At the PBEsol level, Ca₆Te₂Se₃ [C2/m, #12] shows a lowest optical-branch frequency at the BZ center (negative for an imaginary mode) of 67.21 cm⁻¹.